Simulation summary

Task: estimate the HSE06 result for monoclinic Bi6LaY5(010) (C2/m) (20.0 Å film).
Answer: computed band gap E_g 0.0 eV

Q: What does optPBE-vdW give for tetragonal BaPt4Si4(100) (I4/m) (4.2 Å film)?
A: The computed band gap E_g is 0.0 eV.

Task: estimate the HSE12 result for orthorhombic ordered Cd0.75Hg0.25Se (Amm2).
Answer: computed band gap E_g 1.3 eV

Q: What does PBEsol give for the (11-20) surface of Hf3TiAs4 (P3m1) (7.4 Å film)?
A: The computed band gap E_g is 0.0 eV.

Q: What does HSE06+D3 give for a 2D sheet of monoclinic ClCuSeTe (P21/c) (1 layer)?
A: The computed band gap E_g is 2.2 eV.

Q: What does PBEsol give for monoclinic O3PRb(001) (P21/c) (12.0 Å film)?
A: The computed band gap E_g is 5.1 eV.

Q: What does HSEsol give for the (100) surface of Sc4AsTe3 (I4/mmm) (8.5 Å film)?
A: The computed band gap E_g is 0.0 eV.

Q: What does rSCAN give for hexagonal AuRbTe(11-20) (P63/mmc) (9.4 Å film)?
A: The computed band gap E_g is 2.1 eV.

Q: What does PBEsol+DMFT give for Mn3Fe5Co (Imm2)?
A: The computed band gap E_g is 0.0 eV.

Q: What does LDA give for the (11-20) surface of Cd4HgSe5 (R3m) (4.3 Å film)?
A: The computed band gap E_g is 1.9 eV.

Q: What does vdW-DF3-opt1 give for trigonal AuNiPdSn2(11-20) (P3m1) (8.7 Å film)?
A: The computed band gap E_g is 0.0 eV.

Q: What does HSE06 give for monoclinic Fe4Hf3In (C2/m)?
A: The computed band gap E_g is 0.0 eV.